Calculated properties

According to transition-state theory on r2SCAN+rVV10, tricarbonyl(cycloheptatriene)molybdenum adsorbed on a full inhibitor layer of 3-hexyne (bound by hexyne → C6H9* + ½ H2; 3.4 per nm²), less one molecule per cell, on bare W(110) (1.48 nm² cell) (remark: not checked against measurements; it binds more strongly between the inhibitors; with estimated vibrations) has a Arrhenius activation energy of molecular desorption (250 °C) of 0.99 eV, a log10 of the prefactor of molecular desorption in s⁻¹ (250 °C) of 22.1, a log10 of the rate constant of molecular desorption in s⁻¹ (150 °C) of 10.3 and a log10 of the rate constant of molecular desorption in s⁻¹ (250 °C) of 12.6.